ωB97X-D3(BJ) run on gaseous LaCp2(SiH3)⁺, doublet, rearranged, cation of: bis(cyclopentadienyl)(silyl)lanthanum finished: zero-point vibrational energy = 5.250 eV
ωB97X-D3(BJ) run on gaseous Te(tBu)Cl, name: (tert-butyl)chlorotellurium finished: zero-point vibrational energy = 3.357 eV
ωB97X-D3(BJ) run on gaseous MoCl5(NiPr2), name: pentachloro(diisopropylamido)molybdenum finished: zero-point vibrational energy = 5.567 eV
ωB97X-D3(BJ) run on gaseous Ru(PF3)5⁺, doublet, cation of: pentakis(trifluorophosphine)ruthenium finished: zero-point vibrational energy = 1.546 eV
ωB97X-D3(BJ) run on gaseous Fe(CO)4(NMe3)⁻, doublet, in loosely held pieces, anion of: tetracarbonyl(trimethylamine)iron finished: zero-point vibrational energy = 4.196 eV
ωB97X-D3(BJ) run on gaseous ZrCl3(hmds)⁺, doublet, cation of: (bis(trimethylsilyl)amido)trichlorozirconium finished: zero-point vibrational energy = 6.365 eV
ωB97X-D3(BJ) run on gaseous ScCl2(NiPr2)⁺, doublet, cation of: dichloro(diisopropylamido)scandium finished: zero-point vibrational energy = 5.349 eV
ωB97X-D3(BJ) run on gaseous Co(CO)(NO)(NMe3), name: carbonyl(nitrosyl)(trimethylamine)cobalt finished: zero-point vibrational energy = 3.765 eV
ωB97X-D3(BJ) run on gaseous Fe(CO)4(NMe3), name: tetracarbonyl(trimethylamine)iron finished: zero-point vibrational energy = 4.342 eV
ωB97X-D3(BJ) run on gaseous PMe2(NiPr2), name: (diisopropylamino)dimethylphosphine finished: zero-point vibrational energy = 7.431 eV
ωB97X-D3(BJ) run on gaseous P(SMe)3⁺, doublet, cation of: tris(methanethiolato)phosphine finished: zero-point vibrational energy = 3.280 eV
ωB97X-D3(BJ) run on gaseous W(CO)4(thf)⁺, doublet, cation of: tetracarbonyl(tetrahydrofuran)tungsten finished: zero-point vibrational energy = 4.166 eV